DFT results

Q: What does LDA give for the neutral gallium vacancy (V_Ga) (site 3 of 4) in Y₂AgGa₉ (space group P4/mmm, tetragonal) (supercell size: 24 atoms, reference: pure elements) (remark: doubtful: it includes the strain energy of another functional's geometry)?
A: The formation enthalpy is 1.0 eV.